Computed values

N at a subsurface interstitial site of the Si/Ti-terminated TiSi(210) surface (axes b < c < a, the most weakly bound atom of an adsorbed layer of 10.3 N atoms/nm² (10 per cell), with the others left on the surface, most stable site up to 2.15 Å deep) was studied in RPBE on rescaled rev-vdW-DF2 geometries (remark: the same calculation in rev-vdW-DF2 missed its lab check on pure metals; the layer reconstructs the surface, and other reconstructions may be lower; reference state: metastable, as a structure with one of the layer's atoms under the surface lies lower), where its energy referenced to nitrogen adsorbed on the surface equals -0.05 eV. Within r2SCAN+rVV10 on rescaled rev-vdW-DF2 geometries, an interstitial nitrogen impurity just beneath the (111) face of copper (5 N* per cell, areal density 9.9 nm⁻², weakest-binding one moved to its minimum-energy site in the first 2.15 Å under the surface, other N* staying adsorbed) (remark: the same calculation in rev-vdW-DF2 missed its lab check on pure metals; the layer reconstructs the surface, and other reconstructions may be lower; metastable, as a structure with a displaced host atom lies over 1 eV lower; reference state: metastable, as a structure with two adatoms bonded lies lower) is found to have an energy referenced to nitrogen adsorbed on the surface of -0.90 eV.